Simulation summary

CaAg2ZnF8 (space group C2/m) by r²SCAN+SOC (remark: doubtful: it includes the strain energy of another functional's geometry) => ΔHf -2.28 eV atom⁻¹
FrSnTe3 (space group P-1) by optB86b-vdW (remark: doubtful: it includes the strain energy of another functional's geometry) => ΔHf -0.44 eV atom⁻¹